DFT results

Compound  Symmetry  Method  Remark  Result
Bi2Te3O10  C2/c  HSE06  doubtful: it includes the strain energy of another functional's geometry  ΔHf -1.04 eV/atom
CaC₂-II  -  PET-MAD-S 1.6 (machine-learned potential)  -  total energy with respect to the I4/mmm structure -13.32 meV per atom